PBEsol gives the neutral point defect N_{i} in In7Te in Fm-3m (periodic cell with 32 atoms) a N(E) within ~0.4 eV of E_F of 0.458 states/eV per atom. r2SCAN gives the point defect O_{N} (site 2 of 4) in ScGa3Al2N6 in R3 (1 in every 24 substituted) an a-axis lattice constant of 5.604 Å, a c lattice constant of 15.32 Å, a mean dopant–neighbour distance over the 4 closest atoms of 2.048 Å and a change in average atomic volume of 0.896 %. PBEsol gives a (110)-cut slab of SrCa4Mg (about 8 Å thick, orientation given in the ordered crystal's axes, with lanthanum in place of the outermost calcium) a vacuum work function of 2.91 eV. DD-r2SCANH gives a neutral S-on-Mg antisite in MgZn2SSe2 in I-4m2 (54-atom cell) a calculated widest DOS gap near the Fermi level E_F of 2.499 eV and a calculated gap between the highest occupied and lowest unoccupied levels of 2.499 eV.